Calculated properties

Si surface vacancy on C11b MoSi2(103) with Mo/Si termination, ideal cut by PBEsol + transition-state theory with r²SCAN vibrations (remark: the same calculation in r2SCAN missed its lab check on pure metals' adatoms; this ideal face wouldn't be stable in equilibrium; may not be converged with the cell's size) → log10 of the surface mass-transport diffusivity δD in cm³/s at 100 °C (along [010], stoichiometric crystal) -44.1, log10 of the surface mass-transport diffusivity δD in cm³/s at 300 °C (along [010], stoichiometric crystal) -32.3, log10 of the surface mass-transport diffusivity δD in cm³/s at 400 °C (along [010], stoichiometric crystal) -29.0